Computed values

melt-quenched amorphous Se0.78Te0.14Si0.08 was studied in r2SCAN+rVV10 (remark: a learned potential made the glass), where its harmonic specific heat at 100 K equals 0.217 kJ/(kg K), its harmonic specific heat at 150 K equals 0.252 kJ/(kg K), its harmonic specific heat at 200 K equals 0.271 kJ/(kg K), its harmonic specific heat at 250 K equals 0.282 kJ/(kg K), its harmonic specific heat at room temperature equals 0.288 kJ/(kg K) and its harmonic specific heat at 400 K equals 0.295 kJ/(kg K).

Within r2SCAN+rVV10, melt-quenched amorphous Si0.78La0.22Ox (remark: a learned potential made the glass) is found to have a harmonic specific heat at 100 K of 0.222 kJ/(kg K), a harmonic specific heat at 150 K of 0.331 kJ/(kg K), a harmonic specific heat at 200 K of 0.419 kJ/(kg K), a harmonic specific heat at 250 K of 0.492 kJ/(kg K), a harmonic specific heat at room temperature of 0.552 kJ/(kg K) and a harmonic specific heat at 400 K of 0.642 kJ/(kg K).

Within r2SCAN+rVV10, melt-quenched amorphous Pb0.19Al0.15La0.15Te0.51O1.66 (remark: a learned potential made the glass) is found to have a harmonic specific heat at 100 K of 0.174 kJ/(kg K), a harmonic specific heat at 150 K of 0.234 kJ/(kg K), a harmonic specific heat at 200 K of 0.278 kJ/(kg K), a harmonic specific heat at 250 K of 0.311 kJ/(kg K), a harmonic specific heat at room temperature of 0.335 kJ/(kg K) and a harmonic specific heat at 400 K of 0.367 kJ/(kg K).

amorphous Si60B32Al8 oxynitride with 50% N was studied in r2SCAN+rVV10 (remark: a learned potential made the glass), where its harmonic specific heat at 500 K equals 1.04 kJ/(kg K) and its harmonic specific heat at 600 K equals 1.12 kJ/(kg K).